## Ge₄SeS₃ (P-1, No. 2), Sc substituting for Ge, ordered-alloy cell, site 2i, S coordination number 3, mean interatomic distance to these S atoms 2.44 Å
hybrid DFT (HSE06) results
shortest Sc–S separation, defect charge +1: 2.49 angstrom
magnitude of the Sc displacement from its lattice site for defect charge +1: 0.38 angstrom
shortest Sc–S separation, defect charge 0: 2.54 angstrom
magnitude of the Sc displacement from its lattice site for defect charge 0: 0.48 angstrom